Computed values

r²SCAN predicts that Ba4AgF10 (R-3m) has a D_calc of 5.08 g/cm³.
r²SCAN predicts that Sc2Fe2Ga2C (C2/m) has a bare plasma frequency ωpl of 2.47 eV, an RMS Fermi velocity of 2.95 ×10⁵ m/s, a ρλ of 25.5 ×10⁻¹⁶ Ω m², a lowest Drude plasma frequency of 1.48 eV, a largest principal plasma frequency of 3.55 eV and a ρλ along the most favorable axis of 13.8 ×10⁻¹⁶ Ω m².
r²SCAN predicts that Gd-155 Mossbauer data on Gd2In (P6_3/mmc, #194) has a mean IS (vs. SmPd3 source) of 0.29 mm/s.
r²SCAN predicts that Pt5Cu3 (Cmmm, #65) has a mean atomic volume of 14 A^3/atom.
r²SCAN+rVV10 gives Ba2CuAuAs2 (P-6m2, #187) a shear modulus of 34.7 GPa, a Young's modulus of elasticity of 87.2 GPa, a Poisson's ratio of 0.26, a D_calc of 7.29 g/cm³, a K of 59.0 GPa and a universal elastic anisotropy (AU) of 0.11.
r²SCAN gives Li3TaO4 (Pmn2_1, #31) a minimum tantalum–oxygen bond distance d_min of 1.86 angstrom and a minimum lithium–oxygen bond distance d_min of 1.95 angstrom.
r²SCAN predicts that RbNaAgF6 (C2, #5) has a hole effective mass along a direction 10° from [10−1] of 26 m_0.
r²SCAN+rVV10 shifted to the HSE06 gap gives NaScGe2Cl8 (P-1, #2) a direct absorption edge (α = 1 μm⁻¹) of 4.05 eV, a calculated absorption onset energy minus bandgap of 0.06 eV, a direct absorption edge (α = 10 μm⁻¹) of 4.28 eV, a direct optical absorption coefficient α at λ = 589 nm of 0.00 per μm and a photovoltaic efficiency limit of a 0.5 μm film from direct optical transitions of 0.0 %.